DFT results

interstitial hydrogen in amorphous InGaZnO₄ quenched at 270 K/ps, 168-atom sample no. 8, Fermi level at the conduction band minimum, against ½H2 by r2SCAN (remark: a learned potential made the glass; not checked against measurements) -> formation energy at the most stable site (charge +1) -1.14 eV, formation energy at the most stable site (charge -1, counting only the hydride at -1) 0.85 eV